gamma-indium monoselenide, S_Se center, 3a site, CN = 3 (In), d_avg = 2.65 Å
functional: r2SCAN+rVV10 with HSE06 band edges
only stable charge: 0.00 e

2H-molybdenum diselenide, Pᵢ center
functional: r2SCAN+rVV10 with HSE06 band edges
remark: a lower state may be missing; a further charge may be stable
only stable charge: -1 e

sinoite (disilicon dinitride oxide), Naᵢ center
functional: HSE
remark: a lower state may be missing; the carriers may be the host's own; a further charge may be stable; this method missed its lab check
only stable charge: 1 e

zincblende boron arsenide, Oᵢ center
functional: HSE
remark: a further charge may be stable; a lower state may be missing; this method missed its lab check
only stable charge: 0.00 e

diamond cubic silicon, Oᵢ center
functional: r2SCAN with HSE06 band edges
remark: a further charge may be stable; a lower state may be missing
only stable charge: 0.00 e

wurtzite GaN (P63mc), In on Ga's site
functional: HSE
only stable charge: 0.00 e

ZB indium arsenide, Sb_As center
functional: DD-RSH-CAM
remark: this method missed its lab check
only stable charge: 0.00 e

2H-tungsten diselenide, Arᵢ center
functional: HSE
remark: a lower state may be missing; this method missed its lab check
only stable charge: 0.00 e